{"compound": "gas-phase ion-pair formation e⁻ + Cu(dmap) → Cu⁻ + dmap⁺ (rearranged) + e⁻", "system": "dmap: 1-dimethylamino-2-propoxo", "method": "B2GP-PLYP-D3(BJ)//ωB97X-D3(BJ)", "remark": "not checked against measurements", "thermochemical threshold at 0 K [eV]": 6.84}
{"compound": "gas-phase dissociative ionization e⁻ + VCl3(NMe2) → VCl2(NMe2)⁺ + Cl + 2 e⁻", "method": "r²SCAN-D4//ωB97X-D3(BJ)", "remark": "not checked against measurements", "thermochemical threshold at 0 K [eV]": 11.36}
{"compound": "the gas-phase dissociative electron attachment e⁻ + AsFBr → AsBr⁻ + F", "method": "CCSD(T)//ωB97X-D3(BJ)", "remark": "not checked against measurements", "thermochemical threshold at 0 K [eV]": 2.90}
{"compound": "dissociative attachment process e + WF₃Cl → Cl⁻ + WF₃ in the gas phase", "method": "B2GP-PLYP-D3(BJ)//ωB97X-D3(BJ)", "remark": "not checked against measurements; a ground state's spin is unsure", "thermochemical threshold at 0 K [eV]": 0.38}
{"compound": "the gas-phase ion-pair formation e⁻ + MoCp2(NH2)2 → MoCp2(NH2)⁺ + NH2⁻ + e⁻", "method": "ωB97M-V//ωB97X-D3(BJ)", "remark": "not checked against measurements", "thermochemical threshold at 0 K [eV]": 6.50}
{"compound": "the gas-phase dissociative ionization e⁻ + CF3CH2CHF2 → CF3CH2 + CHF2⁺ + 2 e⁻", "system": "parent molecule: 1,1,1,3,3-pentafluoropropane", "method": "CCSD(T)//ωB97X-D3(BJ)", "thermochemical threshold at 0 K [eV]": 12.74}
{"compound": "gas-phase ion-pair formation e⁻ + TiCp(NMe2) → Ti(NMe2)⁺ + Cp⁻ + e⁻", "method": "r²SCAN-D4//ωB97X-D3(BJ)", "remark": "not checked against measurements", "thermochemical threshold at 0 K [eV]": 8.37}
{"compound": "non-resonant production of the Ni⁺/S⁻ ion pair by electron impact on gaseous NiS", "method": "PBE0-D3(BJ)//ωB97X-D3(BJ)", "remark": "not checked against measurements", "thermochemical threshold at 0 K [eV]": 9.11}
{"compound": "gas-phase dissociative ionization e⁻ + GeMe(vinyl) → GeMe⁺ + C2H3 + 2 e⁻", "method": "CCSD(T)//ωB97X-D3(BJ)", "remark": "not checked against measurements", "thermochemical threshold at 0 K [eV]": 10.22}
{"compound": "gas-phase ion-pair formation e⁻ + Co(allyl)(CO) → Co(CO)⁺ + allyl⁻ + e⁻", "method": "PBE0-D3(BJ)//ωB97X-D3(BJ)", "remark": "not checked against measurements", "thermochemical threshold at 0 K [eV]": 9.07}
{"compound": "the gas-phase dissociative electron attachment e⁻ + NiCl2(py) → NiCl(py)⁻ + Cl", "system": "py: pyridine", "method": "ωB97M-V//ωB97X-D3(BJ)", "remark": "not checked against measurements; spin-contaminated", "thermochemical threshold at 0 K [eV]": 2.38}
{"compound": "the gas-phase dissociative electron attachment e⁻ + MoOCl → MoO⁻ + Cl", "method": "ωB97M-V//ωB97X-D3(BJ)", "remark": "not checked against measurements; a ground state's spin is unsure", "thermochemical threshold at 0 K [eV]": 3.55}